Simulation summary

Crystal, Space group, System, Functional, Remark, γ_surf [J m⁻²]
AlAu3Pd4, "I4/mmm, no. 139", "(100) surface plane, 10.2 Å film", DFT (PBEsol), -, 1.57
Pb2CdSeTe2, C2/m, "(100) surface, 13.0 Å film", r2SCAN meta-GGA, -, 0.28
ordered NbW0.2Mo0.8, "P4/mmm, no. 123", "(101) surface plane, 12.5 Å film", DFT (PBEsol), -, 3.37
UAs2, P4/nmm, "(100) surface, 9.8 Å film", MACE-MPA-0 (machine-learned potential), -, 1.38
CuMgP, "P6_3mc, no. 186", "(10-10) surface plane, 10.2 Å film", r2SCAN+D3(BJ)-ATM, "doubtful: the cells may differ in a second way, such as a distortion that only some of them made, so their differences needn't come from the stated change", 1.25
CuPd2Zr, "I4/mmm, no. 139", "(100) surface plane, 5.9 Å film", r2SCAN+rVV10, -, 2.36
Pt2RhTi3, "P4/mmm, no. 123", "(101) surface plane, 10.9 Å film", HISS, doubtful: it includes the strain energy of another functional's geometry, 2.18
AuBi4Pd2, "R-3m, no. 166", "(10-11) surface plane, 7.8 Å film", r2SCAN+SOC, doubtful: it includes the strain energy of another functional's geometry, 0.39
Au5Y3, "P-62m, no. 189", "(10-10) surface plane, 18.9 Å film", PET-OMat-S (machine-learned potential), -, 1.06
Mo3NbW2, "Cmmm, no. 65", "(010) surface plane, 19.0 Å film", r2SCAN+D3(BJ)-ATM, -, 4.48
CFe2Si2Zr2, "C2/m, no. 12", "(100) surface plane, 7.9 Å film", DFT (PBEsol), -, 3.01
As2BaLi4, "R-3m, no. 166", "(11-20) surface plane, 11.1 Å film", LAK, doubtful: it includes the strain energy of another functional's geometry, 0.73
Cd2OS, Cm, "(010) surface, 9.7 Å film", HISS, doubtful: it includes the strain energy of another functional's geometry, 0.50
CoIr2Ru, "P4/mmm, no. 123", "(110) surface plane, 5.7 Å film", optPBE-vdW, doubtful: it includes the strain energy of another functional's geometry, 3.00
GaSeZr, "P4/nmm, no. 129", "(100) surface plane, 5.5 Å film", r2SCAN meta-GGA, -, 1.45
KH2NiPO5, Pmn21, "(100) surface, 11.0 Å film", SevenNet-l3i5 (machine-learned potential), -, 0.43
AlLa2O6Ru, "R-3, no. 148", "(11-20) surface plane, 8.3 Å film", SevenNet-0 (machine-learned potential), -, 0.96
ordered Sr0.5Ca0.5O, "P4/mmm, no. 123", "(110) surface plane, 17.4 Å film", rigid-ion Morse (force field), -, 0.61
AlNbO7Sc2, "Cm, no. 8", "(010) surface plane, 4.4 Å film", r2SCAN meta-GGA, -, 1.44
Ca2Cu2Ga, "C2/c, no. 15", "(010) surface plane, 8.3 Å film", DFT (PBEsol), -, 0.95
Mg2Pd2Sc, "P-3m1, no. 164", "(0001) surface plane, 11.0 Å film", PET-OMAD-S (machine-learned potential), -, 0.79
B2PSb, "R3m, no. 160", "(11-20) surface plane, 10.4 Å film", DFT-LDA, doubtful: it includes the strain energy of another functional's geometry, 1.40
MoNbW4, "P3m1, no. 156", "(11-20) surface plane, 9.0 Å film", r2SCAN+SOC, doubtful: it includes the strain energy of another functional's geometry, 3.27
CuSn2, "Pnma, no. 62", "(100) surface plane, 5.3 Å film", r2SCAN+SOC, doubtful: it includes the strain energy of another functional's geometry, 0.50